First-principles data

c-Si, Pt–O defect pair (Pt_Si–O_i), charge +1, spin 1/2, about Cs symmetry, nucleus: Si with 4 Si at 2.35 to 2.36 Å, 5.84 Å from the atom with the most spin, mean of 2 alike
functional: HSE06
remark: probably depends on the cell's size; the isotropic part lacks core polarization
isotropic hyperfine constant a(²⁹Si): -9.19 MHz
A_dip(²⁹Si) (A∥ = A_iso + 2A_dip): -3.35 MHz